NiSi2 in Fm-3m, N trapped at a vacancy of Si, N next to 3 Si and 1 Ni by r2SCAN (remark: not checked against measurements) => binding energy of interstitial N to the vacancy (positive if they attract, without zero-point energy) 0.21 eV, binding energy of interstitial N to the vacancy (positive if they attract, with zero-point energy) 0.21 eV